Computed values

the gas-phase dissociation ZnMe(CH2tBu)⁺ → Zn(CH2tBu) + CH3⁺ | ωB97M-V//ωB97X-D3(BJ) (remark: not checked against measurements) | dissociation energy at 0 K: 4.56 eV
dissociation of CI₂⁻ into CI and I⁻ in the gas phase | ωB97M-V//ωB97X-D3(BJ) (remark: not checked against measurements) | dissociation energy at 0 K: 1.28 eV